otherwise passivated Si(001)-(2×1):H surface, reaction F* + H* → HF(g) (recombinative desorption) at the two atoms of one dimer (Si-F and Si-H), 2.36 nm² cell; HSE06-D3(BJ)//r2SCAN+rVV10 (remark: r2SCAN+rVV10 missed its lab check on barriers; the saddle may be that of another motion); energy barrier: 2.77 eV; E$_a$,rev (from adsorbed products): 0.00 eV; overall energy barrier including desorption (largest rise from any state to a subsequent one): 3.06 eV